formula & space group & system & method & result \\
\hline
Mg3Ga13 & Amm2 & Al substituting for Ga (site 3 of 7), 1 in 26 & r2SCAN & unit cell dimension a 8.248 angstrom; b 8.254 angstrom; length of lattice vector c 8.415 angstrom; average bond length at the dopant site (12 nearest neighbors) 2.920 angstrom; volume change per atom -0.377 % \\
Sr3Ta2TiO9 & P-3m1 & neutral Ta vacancy, 30-atom cell & TM & density of states N(E) averaged over approximately E_F ± 0.4 eV 0.420 states/eV per atom \\